Simulation summary

formula; case; method; remark; initial-state ΔBE(O 1s) vs. the O mean in the defect-free film [eV]; initial-state ΔBE(O 1s) vs. the same atom without the defect [eV]
amorphous InGaZnO4; "O atom (bonded to 1 In, 1 Ga and 1 Zn; 2.63 Å from the defect) at interstitial H (charge -1; as a hydroxyl; nearest metals In at 2.6 Å, Zn at 2.6 Å, Ga at 2.7 Å, In at 2.7 Å and In at 2.7 Å)"; r²SCAN; "not checked against measurements; a learned potential made the glass; metals trap two of the electrons, and in HSE06 such forms are almost never as stable as charge +1; without the cell's charged background, about 0.2 eV higher per unit of positive charge; with the core hole its sign may differ"; -0.27; -0.23
non-crystalline In–Ga–Zn oxide with [In]:[Ga]:[Zn] = 1:1:2; "O atom (bonded to 2 In and 2 Zn; 3.41 Å from the defect) at an O vacancy (charge 0; the missing O was bonded to 2 In and 2 Zn; nearest metals Zn at 1.7 Å, In at 2.0 Å, In at 2.1 Å, Zn at 2.4 Å and In at 3.2 Å)"; r²SCAN; "not checked against measurements; a learned potential made the glass; with the core hole its sign may differ"; 0.05; -0.29
a-In-Zn-O (cation ratio In:Zn = 1:1); "O atom (bonded to 1 In and 2 Zn; 3.94 Å from the defect) at interstitial H (charge -1; as H on metal; nearest metals Zn at 1.7 Å, In at 1.9 Å, Zn at 2.5 Å, Zn at 3.2 Å and In at 3.3 Å)"; r²SCAN; "not checked against measurements; a learned potential made the glass; usually not the lowest form at this charge; without the cell's charged background, about 0.2 eV higher per unit of positive charge; with the core hole its sign may differ"; -0.70; 0.20